Simulation summary

Within r2SCAN+rVV10, SiH2(NMe2)2 adsorbed on Si(100)-(2×1), with one H on each dimer atom (undissociated, 0.85 molecules/nm²) (remark: not checked against measurements) is found to have an adsorption energy (negative if bound) of -0.49 eV.
the reaction Ir(EtCp)(cod)* → Ir(cod)* + (EtCp)* on Ir(111) precovered with 5.6 NH per nm² (1.61 nm² cell, cod: 1,5-cyclooctadiene) was studied in RPBE//rev-vdW-DF2 (remark: the layer has a lower arrangement that the search missed; the layer rearranges into a higher form than its reference, and a lower one may exist; the search may have missed a lower arrangement of the layer; the path may rise further; only an estimate, as no saddle converged; the reactant is unbound in this method, so this means little), where its activation barrier from the adsorbed reactant equals 2.84 eV.
LiRhIn2 (space group Fm-3m) was studied in r2SCAN+SOC (remark: not checked against measurements), where its electron-phonon coupling constant λ equals 0.379, its transport electron-phonon coupling constant λ_tr equals 0.390 and its logarithmic average phonon energy ω_log equals 11.5 meV.
Within r2SCAN+rVV10, SiH2I2 on the hydroxylated (0001) face of alpha-phase Al2O3 bearing 15.3 bridging OH nm⁻² (undissociated, 0.73 molecules/nm²) is found to have a shortest bond from adsorbate Si to surface O of 1.75 Å, a shortest hydrogen bond (O-H···I, from the surface's H to the acceptor) of 2.52 Å, a largest change in I-Si bond length on adsorption of 0.315 Å and a largest change in Si-H bond length on adsorption of -0.007 Å.
Within r2SCAN+rVV10//rev-vdW-DF2, an EtCp adlayer on Al/Co-terminated CoAl(110) (cell cross-section 0.91 nm^2) (remark: not checked against measurements; the slab's lower magnetic state isn't used) is found to have a mean formation energy per adsorbate (1.1 per nm², against CH4(g) and H2(g)) of 6.33 eV and a mean formation energy per adsorbate (2.2 per nm², against CH4(g) and H2(g)) of 6.30 eV.
Within rev-vdW-DF2, the reaction WCl5(g) + 9 SiH3Cl(g) → WSi2(s) + 7 SiCl2(g) + 27/2 H2(g) (remark: this method missed its lab check, putting depositions too far uphill) is found to have an electronic reaction energy of 4.76 eV, a reaction free energy with each gas at 1 bar (200 °C) of -2.09 eV, a reaction free energy with each gas at 1 bar (300 °C) of -3.35 eV and a reaction free energy with each gas at 1 bar (400 °C) of -4.63 eV.
perovskite-type SrTiO3 in which zirconium replaces 1 of the titanium atoms in 4 formula units (film orientation: (001), in-plane lattice: clamped to SrRuO3, space group: P1, axes: pseudocubic with a ≤ b) was studied in DFT-PBEsol (remark: not checked against measurements; functionals give different space groups; for one orientation of the dopants; omits the quantum motion that keeps real SrTiO3 non-polar; includes local shifts around the defects), where its mean polar displacement of Ti along a equals 0.015 Å, its mean polar displacement of Ti along b equals 0.014 Å and its mean polar displacement of Ti along c equals 0.098 Å.
the reaction Zn(C2H5)(dmap)* → Zn(dmap)* + C2H5* on Cu(111) (dmap: 1-dimethylamino-2-propoxide) was studied in optB88-vdW//rev-vdW-DF2 (remark: this method puts whole depositions too far uphill), where its reaction energy (each species adsorbed separately) equals 0.13 eV.
Within ωB97M-V//PBE0-D3(BJ), the gas-phase reaction InH2(vinyl) → InH + C2H4 (remark: not checked against measurements) is found to have a reaction enthalpy at 298 K of -8.8 kJ/mol, a Gibbs energy of reaction at 298 K and 1 bar of -43 kJ/mol, a Gibbs energy of reaction at 500 K and 1 bar of -67 kJ/mol and a Gibbs energy of reaction at 700 K and 1 bar of -88 kJ/mol.
Within rev-vdW-DF2, Co_5 on single-layer MoSe2 (lowest-lying isomer found, unreacted with the support) (remark: the same calculation in r2SCAN+rVV10 missed its lab check; rests on an intact structure that is metastable against reacting with the surface) is found to have a binding energy per atom against isolated adatoms (positive if bound) of 0.74 eV, an energy to detach one atom as an isolated adatom of 1.05 eV, an energy per atom relative to the bulk metal of 2.11 eV, a binding energy per atom against free atoms (positive if bound) of 3.06 eV and an energy to split into adsorbed clusters of 3 and 2 atoms of 1.65 eV.
Within ωB97M-V//ωB97X-D3(BJ), the gas-phase silylation reaction Zn(C2H5)2 + SiH2Cl2 → Zn(SiHCl2)(C2H5) + C2H6 (remark: not checked against measurements) is found to have an activation enthalpy at 298 K (from separated reactants, singlet path) of 152.6 kJ/mol.
Within rev-vdW-DF2 with HSE06 band edges, Si substituting for O in tetragonal PbTiO3 (space group P4mm) (substitution at the 1b Wyckoff site, 1-fold coordinated by titanium, mean distance 1.76 Å, chemical potentials set to those of the pure elements) (remark: an unsure finite-size correction; not checked against measurements) is found to have a formation energy with Fermi level in mid gap of 3.18 eV and a most stable charge with Fermi level in mid gap of 6 e.